When a gain peak (mostly the umbrella of CH3 bonded to C) in the infrared difference spectrum (after less before, reacting groups only, field normal to the surface, 20 cm-1 line width) of the step Si-H* + Hf(NEt2)4 → Si-Hf(NEt2)3* + HNEt2 on dimerized Si(100) slab (2×1 reconstruction, one terminal H per dimer atom) (computational cell 1.2 nm² in area) is calculated with r²SCAN+rVV10 (remark: not checked against measurements; the product may have lower forms), the IR band strength gained per cell, quoted for a single line with the same peak height is 7.0 km/mol.

We ran r²SCAN+rVV10 on a gain peak (mostly the antisymmetric Si-O stretch of O bonded to two Si) in the infrared difference spectrum (after less before, reacting groups only, field normal to the surface, 20 cm-1 line width) of the step O-H* + Si(nPr)(OMe)3 → O-Si(OMe)3* + C3H8 on (101) surface of α-cristobalite SiO2 with 4.9 Q³ silanols/nm² (computational cell 1.6 nm² in area) (remark: not checked against measurements; the product may have lower forms) and found that its IR band strength gained per cell, quoted for a single line with the same peak height is 240 km/mol.

When a gain peak (mostly the antisymmetric C-H stretch of CH3 bonded to Si) in the infrared difference spectrum (after less before, reacting groups only, field normal to the surface, 20 cm-1 line width) of the step O-H* + SiMe3(NMe2) → O-SiMe3* + HNMe2 on AlN(10-10) slab with a single H adsorbed on every top-layer N and a single OH on every top-layer Al (computational cell 0.9 nm² in area) is calculated with r²SCAN+rVV10 (remark: not checked against measurements; the product may have lower forms), the IR band strength gained per cell, quoted for a single line with the same peak height is 18 km/mol.

When a gain peak (mostly the N-C stretch of CH3 bonded to N) in the infrared difference spectrum (after less before, reacting groups only, field normal to the surface, 20 cm-1 line width) of the step NMe2* → MeN=CH2* + H* (earlier: NMe2 is adsorbed alone) on bare Ru(0001) (1.0 nm² cell) is calculated with r²SCAN+rVV10 (remark: not checked against measurements; the product may have lower forms), the IR band strength gained per cell, quoted for a single line with the same peak height is 5.6 km/mol.